A Si atom (bonded to 4 Cl, and to N of the surface) of intact adsorbed SiCl4 on pristine TiN (100) facet (adsorbed at a surface density of 0.86 × 10¹⁴ per cm²) was studied in PBEsol ΔSCF on r2SCAN+rVV10 geometries (remark: not checked against measurements; at best metastable, as a reacted form is lower), where its Si 2p3/2 CLS relative to Si coordinated to 4 Cl in an isolated SiCl4 molecule, with the pre-adsorption surface work function added equals -5.19 eV.
L12 Pt3Ag (Pm-3m) (r2SCAN structure) was studied in LAK + Boltzmann transport with a constant mean free path (remark: the same calculation in r2SCAN missed its lab check), where its Hall carrier density at 295 K from the absolute value of the average Hall coefficient equals 7.60 ×10²² cm⁻³ and its ratio of Hall mobility to mean free path (in nm) at 295 K equals 1.15 cm² V⁻¹ s⁻¹.
Fe interstitial inside the layer of free-standing monolayer 2H-MoS2 was studied in r2SCAN+rVV10 (remark: the same atoms are lower as another defect; not checked against measurements), where its binding energy of the free neutral atom to the sheet (positive if bound) equals -0.30 eV.
dissociative electron capture by gaseous NbOF to give NbF⁻ and atomic oxygen was studied in ωB97M-V//ωB97X-D3(BJ) (remark: not checked against measurements; a ground state's spin is unsure), where its reaction threshold energy from thermochemistry at 0 K equals 6.43 eV.